Simulation summary

gaseous In(OH)3, name: trihydroxoindium by B2GP-PLYP-D3(BJ)//ωB97X-D3(BJ) (remark: not checked against measurements) → VIE 11.42 eV, AIE 10.23 eV, electron affinity (vertical) 0.48 eV, AEA 1.30 eV, anion vertical electron detachment energy (VEDE) 2.47 eV
gaseous Ru(tBu-dad), name: (1,4-di-tert-butyl-1,4-diazabutadiene)ruthenium by PBE0-D3(BJ)//ωB97X-D3(BJ) (remark: not checked against measurements; a ground state's spin is unsure) → VIE 5.41 eV, AIE 5.19 eV, electron affinity (vertical) 0.33 eV, AEA 0.47 eV
gaseous Se(SiMe3), name: (trimethylsilyl)selenium by PBE0-D3(BJ)//ωB97X-D3(BJ) (remark: not checked against measurements) → VIE 8.56 eV, AIE 8.37 eV, electron affinity (vertical) 2.14 eV, AEA 2.37 eV, anion vertical electron detachment energy (VEDE) 2.57 eV
gaseous AuMe3(PMe3), name: trimethyl(trimethylphosphine)gold by B2GP-PLYP-D3(BJ)//ωB97X-D3(BJ) (remark: not checked against measurements) → VIE 7.92 eV, AIE 7.43 eV
gaseous SiCl2(NH3), name: amminedichlorosilicon by PBE0-D3(BJ)//ωB97X-D3(BJ) (remark: not checked against measurements) → VIE 8.44 eV, AIE 7.64 eV, adiabatic electron affinity (anion is a weakly bound complex of fragments) 0.63 eV, VDE of the anion (dissociated into weakly bound fragments) 1.79 eV
gaseous Ca(allyl), name: (allyl)calcium by r2SCAN-D4//ωB97X-D3(BJ) (remark: not checked against measurements) → VIE 5.25 eV, AIE 5.19 eV, electron affinity (vertical) 0.60 eV, AEA 0.67 eV, anion vertical electron detachment energy (VEDE) 0.71 eV
gaseous SiMe2(NC4H8), name: dimethyl(pyrrolidino)silicon by B2GP-PLYP-D3(BJ)//ωB97X-D3(BJ) (remark: not checked against measurements) → VIE 6.30 eV, AIE 5.23 eV, electron affinity (vertical) 0.20 eV, AEA 0.76 eV, anion vertical electron detachment energy (VEDE) 1.53 eV
gaseous dioxane, name: 1,4-dioxane by CCSD(T)//ωB97X-D3(BJ) → VIE 9.43 eV, AIE 9.04 eV
gaseous PF2, name: phosphorus difluoride by PBE0-D3(BJ)//ωB97X-D3(BJ) (remark: not checked against measurements) → VIE 9.29 eV, AIE 9.02 eV, electron affinity (vertical) 0.43 eV, AEA 0.64 eV, anion vertical electron detachment energy (VEDE) 0.88 eV
gaseous Mn(allyl), name: (allyl)manganese by B2GP-PLYP-D3(BJ)//ωB97X-D3(BJ) (remark: not checked against measurements) → VIE 6.93 eV, AIE 6.72 eV, electron affinity (vertical) 0.58 eV, AEA 0.79 eV, anion vertical electron detachment energy (VEDE) 1.12 eV
gaseous CoCl2(NCMe), name: (acetonitrile)dichlorocobalt by r2SCAN-D4//ωB97X-D3(BJ) (remark: not checked against measurements) → VIE 8.49 eV, AIE 8.21 eV, electron affinity (vertical) 1.63 eV, adiabatic electron affinity (anion is a weakly bound complex of fragments) 2.06 eV
gaseous AlCl(NEtMe), name: chloro(ethylmethylamido)aluminium by PBE0-D3(BJ)//ωB97X-D3(BJ) (remark: not checked against measurements) → VIE 7.91 eV, IP_ad (cation rearranges during geometry optimization) 6.63 eV, electron affinity (vertical) 1.05 eV, AEA 1.64 eV, anion vertical electron detachment energy (VEDE) 2.10 eV